YAu3As2 (C2/m) was studied in WC (remark: doubtful: it includes the strain energy of another functional's geometry), where its formation energy equals -0.34 eV per atom. LaSiTe3 (P-31m) was studied in HSE06+D3, where its calculated smallest direct gap equals 1.708 eV. K3NiO2 (P42/mnm) (-2% biaxial strain in the (110) plane) was studied in DFT-r2SCAN (remark: doubtful: the average over energy may be far from the value at the Fermi level itself, and can even change the other way), where its density of states within about 0.4 eV of the Fermi level equals 0.467 states/eV per atom. Sb2S3 (R-3c) was studied in DFT-r2SCAN, where its lattice constant a equals 7.554 Å, its lattice constant c equals 17.08 Å, its density equals 4.011 g/cm³ and its mean distance to the nearest neighbour equals 2.561 Å. Experimentally, Sb2S3 (orthorhombic, Pnma) has a density of 4.64 g/cm³. Within PET-OMAD-S (machine-learned potential), Cu5AuAg2In6Sn2 (Fmm2) (+2.4% biaxial strain in the (010) plane) is found to have a volume of 18.9 Å³ per atom. Within DFT-PBEsol, ordered PbS0.5Se0.25Te0.25 (R3m) (R3m order with 10% unlike pairs) is found to have a volume of 28.2 Å³ per atom. LiAgC2 (P-6m2) was studied in DFT-PBEsol, where its mean electron effective mass equals 0.30 electron masses. Within rev-vdW-DF2, Hf2PtSe3Te3 (Cm) (+1.6% uniaxial strain along [100]) is found to have an energy relative to the unstrained cell of 0.494 meV/atom and a uniaxial stress, positive in tension of 0.382 GPa. Cu2CdGeSeS3 (P1) (P1 order with 50% unlike pairs) was studied in MACE-MPA-0 (machine-learned potential), where its shear modulus (Hill average) equals 22.05 GPa, its Young's modulus (Hill average) equals 58.90 GPa, its highest zone-centre vibration of the computed cell equals 328.3 cm⁻¹, its energy relative to the Cm order with 67% unlike pairs equals 14.67 meV/atom, its Poisson's ratio (Hill average) equals 0.336 and its longitudinal speed of sound in a polycrystal equals 4.328 km/s. KCu2AsO4 (I222) was studied in DFT-PBEsol, where its formation energy equals -1.08 eV per atom. Within DFT-PBEsol, Ag3Cu3Pt (Cmcm) is found to have a volume of 14.2 Å³ per atom. Within HSE12s, ordered Zn0.5Cd1.5TaPd9 (I4mm) is found to have a calculated band gap of 0.00 eV. Within WC, Ba2SrMoO6 (Fm-3m) is found to have a calculated smallest direct gap of 2.193 eV. Within DFT-PBEsol, CrAu3 (Pm-3m) (-1% biaxial strain in the (001) plane) is found to have a density of 16.25 g/cm³, a mean distance to the nearest neighbour of 2.829 Å, a shortest distance from Cr to its first shell of neighbours of 2.829 Å, a longest distance from Cr to its first shell of neighbours of 2.866 Å and a strain normal to the (001) plane of 1.571 %. BaIrCu2 (R-3m) was studied in DFT-PBEsol, where its lowest optical phonon at the zone centre (negative if imaginary) equals 48.43 cm⁻¹. Within DFT-PBEsol, TlSbF6 (R-3) is found to have a bulk modulus of 16 GPa.